Task: estimate the r²SCAN+rVV10 result for Ag(100) + 6.0 Br/nm² (adsorbed on the bare surface) (surface unit cell of 1.33 nm²) (remark: from a provisional projection).
Answer: pre-modification mean ICOHP of the Ag-Ag back bonds that survive, at surface Ag that becomes bonded to 2 added Br -0.65 eV and average back-bond ICOHP to Ag after surface modification (unbroken bonds, surface Ag with 2 added Br) -0.59 eV